Computed values

non-crystalline InGaZnO₄ formed by cooling at 270 kelvin per picosecond, In atom (bonded to 5 O; 2.66 Å from the defect) at interstitial H (charge +1; as a hydroxyl; nearest metals Zn at 2.5 Å, Zn at 2.5 Å, In at 2.7 Å, Ga at 3.0 Å and Ga at 3.0 Å); LAK on r²SCAN geometries (remark: such values missed their lab check, which had only other elements; a learned potential made the glass); quadrupole coupling C_Q of ¹¹⁵In 187 MHz